| crystal | symmetry | functional | result |
|---|---|---|---|
| CaHgO2 | No. 166 | r2SCAN for the defects, against the other code's G0W0 band edges | p-type pinning energy E_pin(p) − E_VBM(G₀W₀) 0.24 eV; E_CBM(G0W0) − EF at the n-type doping limit 0.21 eV |
| YZnAsO | No. 129 | r2SCAN for the defects, against the other code's G0W0 band edges | p-type pinning energy E_pin(p) − E_VBM(G₀W₀) -0.14 eV; E_CBM(G0W0) − EF at the n-type doping limit 0.76 eV |
| rhombohedral BaTiO3 | - | r2SCAN for the defects, against the other code's G0W0 band edges | p-type pinning energy E_pin(p) − E_VBM(G₀W₀) 1.14 eV; E_CBM(G0W0) − EF at the n-type doping limit -0.38 eV |
| RaBa(O2)2 | No. 11 | r2SCAN+rVV10 for the defects, against the other code's G0W0 band edges | p-type pinning energy E_pin(p) − E_VBM(G₀W₀) 1.05 eV |
| LiAl2O2N | Cmc21 | r2SCAN+rVV10 for the defects, against the other code's G0W0 band edges | p-type pinning energy E_pin(p) − E_VBM(G₀W₀) 2.78 eV; E_CBM(G0W0) − EF at the n-type doping limit 0.49 eV |
| MgCdPtO4 | No. 74 | r2SCAN for the defects, against the other code's G0W0 band edges | p-type pinning energy E_pin(p) − E_VBM(G₀W₀) 0.89 eV; E_CBM(G0W0) − EF at the n-type doping limit 0.63 eV |
| BaAu2O4 | No. 88 | r2SCAN for the defects, against the other code's G0W0 band edges | p-type pinning energy E_pin(p) − E_VBM(G₀W₀) -0.99 eV; E_CBM(G0W0) − EF at the n-type doping limit -0.43 eV |
| PbMg38O39 | No. 87 | r2SCAN for the defects, against the other code's G0W0 band edges | p-type pinning energy E_pin(p) − E_VBM(G₀W₀) 0.08 eV; E_CBM(G0W0) − EF at the n-type doping limit 4.76 eV |
| CsIr(SO4)2 | No. 12 | r2SCAN for the defects, against the other code's G0W0 band edges | p-type pinning energy E_pin(p) − E_VBM(G₀W₀) -1.12 eV |
| Ca2OSe | No. 59 | r2SCAN for the defects, against the other code's G0W0 band edges | p-type pinning energy E_pin(p) − E_VBM(G₀W₀) 0.33 eV; E_CBM(G0W0) − EF at the n-type doping limit -0.54 eV |
| ZnSnF4 | No. 15 | r2SCAN for the defects, against the other code's G0W0 band edges | p-type pinning energy E_pin(p) − E_VBM(G₀W₀) 2.89 eV; E_CBM(G0W0) − EF at the n-type doping limit 1.72 eV |